When BaCoF$_{4}$ in Cmc2$_{1}$, #36 (-0.5% biaxial strain in the (001) plane) is calculated with DFT-PBEsol, the computed band gap E$_{g}$ is 0.17 eV.
We ran PBE0 on PZT 50/50 in Pmm2, #25 and found that its computed band gap E$_{g}$ is 4.13 eV.
When CoCu in P3m1, #156 (+1.5% biaxial strain in the (0001) plane) is calculated with WC, the computed band gap E$_{g}$ is 0.00 eV.
When Sn$_{3}$GeSi$_{2}$N$_{8}$ in Pm, #6 (+3% biaxial strain in the (001) plane, other dimensions held) is calculated with HSE06@PBE, the computed band gap E$_{g}$ is 2.26 eV.
Experiment gives unstrained MgSiO3 (enstatite, Pbca) a band gap of 8.8 eV (300 K, normal-incidence specular reflectance). We ran HSE06@PBE on akimotoite (magnesium metasilicate) in R$\bar{3}$, #148 (-1.5% biaxial strain in the (0001) plane) and found that its computed band gap E$_{g}$ is 8.50 eV.
When an atomically thin sheet of molybdenum diselenide is calculated with DFT-PBEsol, the computed band gap E$_{g}$ is 1.58 eV.
We ran DFT-PBEsol on Zn2SSe in Pmn21 (+0.8% biaxial strain in the (010) plane) and found that its computed band gap E$_{g}$ is 1.51 eV.
We ran DFT (LDA) on Ga$_{2}$Al$_{2}$PAs$_{3}$ in P$\bar{4}$m2, #115 (+1% biaxial strain in the (001) plane) and found that its computed band gap E$_{g}$ is 0.98 eV.